1. Zr₂VC (P6₃/mmc, hexagonal): DFT-PBEsol (remark: without LO-TO splitting) highest zone-center phonon 544 cm⁻¹
2. LaYInGa (F4̄3m, cubic): MACE-MPA-0 (machine-learned potential) (remark: without LO-TO splitting) highest zone-center phonon 124 cm⁻¹
3. Al₆P₅Sb (C2, monoclinic): MACE-MPA-0+D3(BJ) (machine-learned potential) (remark: without LO-TO splitting) highest zone-center phonon 434 cm⁻¹
4. Nb7Fe6 (R-3m): DFT-PBEsol (remark: without LO-TO splitting) highest zone-center phonon 321 cm⁻¹
5. Ca₃Ag₃AsSb₂ (P6̄2m, hexagonal): PET-OMat-S (machine-learned potential) (remark: without LO-TO splitting) highest zone-center phonon 205 cm⁻¹
6. La₂Zn₂In (P4/mbm, tetragonal): DFT-PBEsol (remark: without LO-TO splitting) highest zone-center phonon 187 cm⁻¹
7. Mg₃MnO₄ (I4/mmm, tetragonal): DFT-PBEsol (remark: not the ground state; without LO-TO splitting) highest zone-center phonon 486 cm⁻¹
8. Y3Ag8 (C2/m): DFT-PBEsol (remark: without LO-TO splitting) highest zone-center phonon 182 cm⁻¹
9. AuCu₄ (I4/mmm, tetragonal): DFT-PBEsol (remark: without LO-TO splitting) highest zone-center phonon 244 cm⁻¹
10. Sr₂HfS₄ (Pbam, orthorhombic): DFT-PBEsol (remark: without LO-TO splitting) highest zone-center phonon 330 cm⁻¹
11. CoPtNiAl (R3m, rhombohedral): DFT-PBEsol (remark: without LO-TO splitting) highest zone-center phonon 358 cm⁻¹
12. PdAu₃In (Cmcm, orthorhombic): MACE-MPA-0 (machine-learned potential) (remark: without LO-TO splitting) highest zone-center phonon 138 cm⁻¹
13. Cs₂PbF₆ (P3̄m1, trigonal): DFT-PBEsol (remark: without LO-TO splitting) highest zone-center phonon 483 cm⁻¹
14. Fe₄Co₃Pd (I4/mmm, tetragonal): PET-OMat-S (machine-learned potential) (remark: without LO-TO splitting) highest zone-center phonon 271 cm⁻¹
15. RhPdAgIn (F4̄3m, cubic): DFT-PBEsol (remark: without LO-TO splitting) highest zone-center phonon 193 cm⁻¹
16. ordered W₀.₇₅Mo₀.₂₅N (Pmn2₁, orthorhombic): DFT-PBEsol (remark: without LO-TO splitting) highest zone-center phonon 586 cm⁻¹